DFT results

## Ba2SrWO6 (C2/m, no. 12)
G₀W₀@r²SCAN (with r²SCAN's spin-orbit coupling added) results
theoretical smallest direct gap from G0W0 with spin-orbit coupling: 4.90 eV
theoretical direct QP gap minus fundamental QP gap (G_0W_0, SOC included): 0.13 eV

## zinc-blende ZnSe (F-43m)
G₀W₀@r²SCAN (with r²SCAN's spin-orbit coupling added) results
theoretical smallest direct gap from G0W0 with spin-orbit coupling: 2.70 eV
theoretical direct QP gap minus fundamental QP gap (G_0W_0, SOC included): 0.00 eV

## Zn5In2Te8 (I-4m2)
G₀W₀@r²SCAN (with r²SCAN's spin-orbit coupling added) results
theoretical smallest direct gap from G0W0 with spin-orbit coupling: 1.51 eV
theoretical direct QP gap minus fundamental QP gap (G_0W_0, SOC included): 0.00 eV

## rhombohedral LaWN3
G₀W₀@r²SCAN (with r²SCAN's spin-orbit coupling added) results
theoretical smallest direct gap from G0W0 with spin-orbit coupling: 1.97 eV
theoretical direct QP gap minus fundamental QP gap (G_0W_0, SOC included): 0.20 eV